Computed values

With DFT-r2SCAN, we obtain for an O atom (bonded to 3 In and 1 Zn; 3.17 Å from the defect) at an O vacancy holding two H (charge 0; as two H on metals; the missing O was bonded to 2 In and 1 Zn; nearest metals In at 2.0 Å, In at 2.4 Å, Zn at 3.2 Å, Ga at 3.3 Å and Ga at 3.6 Å) in glassy InGaZnO₄ (remark: such values missed their lab check; a learned potential made the glass) a C_Q(¹⁷O) of -2.12 MHz and an EFG asymmetry parameter η of 0.14.

With RPBE//r²SCAN+rVV10, we obtain for the removal of one surface atom as H2O(g) on hydroxylated α-cristobalite SiO₂(101) with 4.9 single silanols per nm², after adsorption of 1.2 HCl per nm² (simulation cell with a 1.63 nm² cross-section parallel to the surface) (remark: not checked against measurements; an upper bound) a minimum removal energy over the sites sampled, any ligands coming from the surface of 0.37 eV.